Simulation summary

TiN(111) with a monolayer of O occupying the next N sites and an H:O ratio of 1:3 in that layer, versus amorphous SiO$_{2}$ with 4.1 OH per nm², initial uptake of MoCl5 after the inhibitor trimethoxy(propyl)silane (100 Pa; a full layer wherever it stays), precursor pressure at the surface 10 Pa; transition-state theory on optB88-vdW//r2SCAN+rVV10 (no better than guessing on published processes) (remark: r2SCAN+rVV10 missed its lab check on sticking probabilities; first steps on ideal surfaces, not a film's selectivity; one patch of a glass that a learned potential made; the slab has a lower form; this approach missed its lab check on selectivity; uptake on SiO2 may be too low; uptake on oxidised TiN is rough); log10 of the uptake rate ratio, surface-oxidized TiN versus SiO$_{2}$, 250 °C 21.3; log10 of the uptake rate ratio, surface-oxidized TiN versus SiO$_{2}$, 400 °C 17.6; log10 of the uptake rate ratio, surface-oxidized TiN versus SiO$_{2}$, 550 °C 1.0